DFT-r2SCAN predicts that PdPt<sub>4</sub>B (space group C2/c) has a real part ε<sub>1</sub> of the complex permittivity for 633 nm light of -12 and an imaginary part of the relative permittivity at 633 nm of 18.

DFT-r2SCAN predicts that AgHfO(AsO4) (space group C2/c) has a 4d orbital population per Ag atom (occupied states) of 9.9, a normalized first moment of the occupied Ag 4d projected density of states about the VBM of -1.27 eV, a 5d orbital population per Hf atom (occupied states) of 1.7, a normalized first moment of the occupied Hf 5d projected density of states about the VBM of -4.23 eV, a 4s orbital population per As atom (occupied states) of 0.5 and a normalized first moment of the occupied As 4s projected density of states about the VBM of -9.77 eV.